PBEsol predicts that Cu: the Cu(111) surface with 2 C and 3 O added, structure fbe5c5 has an energy change from the start of 0.41 eV.
r2SCAN+rVV10 gives ThPtGe2Si (I4mm, tetragonal) a magnetization M of 0.00 μ_B/atom.
r2SCAN+rVV10 gives the (100) surface of ScF3 (scandium(III) fluoride) (Pm-3m, cubic) an ionisation energy of 10.02 eV.
DFT-HSE06 predicts that CsLuO2 (P21/m) has a computed band gap of 3.30 eV.
r2SCAN+rVV10 predicts that defect chalcopyrite zinc selenogallate (I-4, tetragonal) has a density ρ of 5.21 g/cm³, an energy relative to competing phases of -28 meV atom⁻¹ and a cohesive energy E_c of 3.41 eV atom⁻¹. Experiment gives ZnGa2Se4 (I-4) a density of 5.21 g/cm³ (defect chalcopyrite, structure type marked uncertain).
DFT-PBE predicts that BaLa2Au3Si3 (P-6m2, hexagonal) has a density ρ of 8.10 g/cm³, an energy relative to competing phases of 2 meV atom⁻¹, a cohesive energy E_c of 4.47 eV atom⁻¹ and a total DOS at the Fermi energy of 0.29 per eV per atom.
DFT-HSE06 predicts that In2ThI6 (P21/c, monoclinic) has a computed band gap of 2.94 eV.
DFT-r2SCAN predicts that Ti4VTe4 (I4/m, tetragonal) has a formation enthalpy of -0.73 eV atom⁻¹.